gaseous AsH2(NMe2) (name: (dimethylamino)arsine) was studied in binary-encounter-Bethe (BEB) theory on G0W0 levels//ωB97X-D3(BJ) (remark: not checked against measurements), where its electron energy at the ionization cross section maximum equals 68 eV.

gaseous ZnCl2(OH2) (name: aquadichlorozinc) was studied in binary-encounter-Bethe (BEB) theory on G0W0 levels//ωB97X-D3(BJ) (remark: not checked against measurements), where its electron energy at the ionization cross section maximum equals 78 eV.

Within binary-encounter-Bethe (BEB) theory on G0W0 levels//ωB97X-D3(BJ), gaseous BCl(NMe2)2 (name: chlorobis(dimethylamino)borane) (remark: not checked against measurements) is found to have an electron energy at the ionization cross section maximum of 73 eV.

gaseous SbO(OH)2 (name: dihydroxooxoantimony) was studied in binary-encounter-Bethe (BEB) theory on G0W0 levels//ωB97X-D3(BJ) (remark: not checked against measurements), where its electron energy at the ionization cross section maximum equals 84 eV.

gaseous PbF3 (name: lead trifluoride) was studied in binary-encounter-Bethe (BEB) theory on G0W0 levels//ωB97X-D3(BJ) (remark: not checked against measurements; too low, as an outer core shell is left out), where its electron energy at the ionization cross section maximum equals 100 eV.

gaseous InMe2(OPh) (name: dimethyl(phenoxo)indium) was studied in binary-encounter-Bethe (BEB) theory on G0W0 levels//ωB97X-D3(BJ) (remark: not checked against measurements), where its electron energy at the ionization cross section maximum equals 74 eV.

gaseous SiH2=NH (name: silanimine) was studied in binary-encounter-Bethe (BEB) theory on G0W0 levels//ωB97X-D3(BJ) (remark: not checked against measurements), where its electron energy at the ionization cross section maximum equals 66 eV.

Within binary-encounter-Bethe (BEB) theory on G0W0 levels//ωB97X-D3(BJ), gaseous Al(SiH3)Cl2 (name: dichloro(silyl)aluminium) (remark: not checked against measurements) is found to have an electron energy at the ionization cross section maximum of 62 eV.

gaseous B(OH) (name: hydroxoboron) was studied in binary-encounter-Bethe (BEB) theory on G0W0 levels//ωB97X-D3(BJ) (remark: not checked against measurements), where its electron energy at the ionization cross section maximum equals 77 eV.

gaseous BMe2(CH2SiMe3) (name: dimethyl(trimethylsilylmethyl)borane) was studied in binary-encounter-Bethe (BEB) theory on G0W0 levels//ωB97X-D3(BJ) (remark: not checked against measurements), where its electron energy at the ionization cross section maximum equals 69 eV.

Within binary-encounter-Bethe (BEB) theory on G0W0 levels//ωB97X-D3(BJ), gaseous InCl2(OCH2CF3) (name: dichloro(2,2,2-trifluoroethoxo)indium) (remark: not checked against measurements) is found to have an electron energy at the ionization cross section maximum of 90 eV.

Within binary-encounter-Bethe (BEB) theory on G0W0 levels//ωB97X-D3(BJ), gaseous PH2(NMe2) (name: (dimethylamino)phosphine) (remark: not checked against measurements) is found to have an electron energy at the ionization cross section maximum of 70 eV.

Within binary-encounter-Bethe (BEB) theory on G0W0 levels//ωB97X-D3(BJ), gaseous tBu-amd (name: the neutral radical of the N,N'-di-tert-butylacetamidinato ligand) (remark: not checked against measurements) is found to have an electron energy at the ionization cross section maximum of 74 eV.

Within binary-encounter-Bethe (BEB) theory on G0W0 levels//ωB97X-D3(BJ), gaseous AsH(NHMe)2 (name: bis(methylamino)arsine) (remark: not checked against measurements) is found to have an electron energy at the ionization cross section maximum of 70 eV.

Within binary-encounter-Bethe (BEB) theory on G0W0 levels//ωB97X-D3(BJ), gaseous AlH2(iPr) (name: dihydrido(isopropyl)aluminium) (remark: not checked against measurements) is found to have an electron energy at the ionization cross section maximum of 66 eV.

Within binary-encounter-Bethe (BEB) theory on G0W0 levels//ωB97X-D3(BJ), gaseous BMe2Et (name: ethyldimethylborane) (remark: not checked against measurements) is found to have an electron energy at the ionization cross section maximum of 71 eV.

Within binary-encounter-Bethe (BEB) theory on G0W0 levels//ωB97X-D3(BJ), gaseous PH2(OtBu) (name: (tert-butoxy)phosphine) (remark: not checked against measurements) is found to have an electron energy at the ionization cross section maximum of 74 eV.

gaseous SiF3(NEt2) (name: (diethylamino)trifluorosilane) was studied in binary-encounter-Bethe (BEB) theory on G0W0 levels//ωB97X-D3(BJ) (remark: not checked against measurements), where its electron energy at the ionization cross section maximum equals 88 eV.